Computed values

formula & symmetry & functional & G$_{VRH}$ [GPa] & Young's modulus (Voigt–Reuss–Hill average) [GPa] & frequency of the highest optical mode at Γ in the computed cell [cm-1] & energy of mixing ΔE$_{mix}$ (reference states: Co$_{3}$NiGe$_{8}$ and Pd$_{3}$NiGe$_{8}$, both in space group C2) [meV atom⁻¹] & ν$_{H}$ & polycrystalline longitudinal sound velocity [km/s] \\
\hline
cobalt palladium nickel germanide (CoPd$_{2}$NiGe$_{8}$) & C2 & PET-OMat-S (machine-learned potential) & 33.53 & 91.02 & 239.8 & 19.83 & 0.357 & 4.436 \\